First-principles data

Ni substitution for Si at the Si-terminated NiSi2(111) ∥ N-terminated TiN(111) CSL interface, one antisite atom per 0.88 nm², 7:12 coincidence of surface cells, 10.9° rotation, TiN strained by -2.8% and -2.8%; r2SCAN meta-GGA (remark: not checked against measurements; an idealized interface, with no sites tried inside the TiN; the conductor would break within itself first; the fracture surfaces are metastable); surface segregation energy of an antisite defect in bulk NiSi2 to the NiSi2 fracture surface, negative if bound: 0.01 eV